First-principles data

Q: What does HSE06 give for Pb1 Sn1 Te6 Tl8 (I4/m)?
A: The theoretical band gap is 0.31 eV.

Q: What does r²SCAN give for Se4 Y3 (I4/mmm)?
A: The bulk modulus is 67 GPa.